Calculated properties

Q: What does r2SCAN on HSE06 geometries give for V_O-Ga_Sn in rutile tin dioxide (charge +2, spin 1/2, about Cs symmetry, nucleus: Sn with 6 O at 2.04 to 2.08 Å, 4.7 Å from the atom with the most spin) (remark: the isotropic part lacks core polarization)?
A: The Fermi contact term of the ¹¹⁹Sn hyperfine interaction is 15.6 MHz and the anisotropic ¹¹⁹Sn hyperfine coupling constant b (A∥ = a + 2b) is 0.38 MHz.